First-principles data

LaAlSe3 (I-4m2) was studied in PET-OMat-S+D3(BJ) (machine-learned potential), where its atomic volume equals 29.2 Å3/atom.